Formula, Space group, System, expt., Functional, Remark, Result
silver chromium oxide Ag4Cr2O5, Fddd, -, -, PBE+U, -, lattice parameter a 5.964 Å; unit-cell edge length b 8.555 Å; cell length c 23.76 Å
Mn2GaAlPb2, P4mm, on the lattice of Mn2GaAlSn2, -, DFT (r2SCAN), -, mean nearest-neighbor separation 2.648 Å; mean distance d_avg of the 9 nearest atoms from the Pb site 2.936 Å
ordered W0.5Mo0.5O3, P4/mmm, at 15 GPa, -, DFT-PBEsol, doubtful, electronic density of states near the Fermi level (within about 0.2 eV) 0.075 states/eV per atom
SnO2, P3221, -, "SnO2 (P42/mnm): Young's modulus = 263 GPa (298 K); SnO2 (rutile, P42/mnm): shear modulus = 101.8 GPa", SevenNet-0 (machine-learned potential), -, Voigt–Reuss–Hill shear modulus 7.90 GPa; Young's modulus E in the Hill approximation 20.85 GPa; second-order elastic constant C11 25.40 GPa; second-order elastic constant C12 15.18 GPa; second-order elastic constant C13 12.04 GPa; second-order elastic constant C33 49.78 GPa
VSnS4, P3m1, -, -, hybrid DFT (HSE06), -, computed band gap 0.27 eV
Cs2ZrBr3I3, R3m, biaxially strained by +2% in the (0001) plane, -, HSE06@PBE, -, computed band gap 3.35 eV
RuFe5Pt2, Cmmm, -, -, DFT (r2SCAN), -, electronic density of states near the Fermi level (within about 0.2 eV) 0.966 states/eV per atom; spin polarization around the Fermi energy -47.72 %; largest on-site spin moment 3.100 μ_B
CaZnGeSb2, P-6m2, -, -, r²SCAN+rVV10, -, density 4.919 g/cm³; mean nearest-neighbor separation 2.782 Å; lattice parameter a 4.311 Å; cell length c 17.68 Å; mean distance d_avg of the 3 nearest atoms from the Sb site 2.690 Å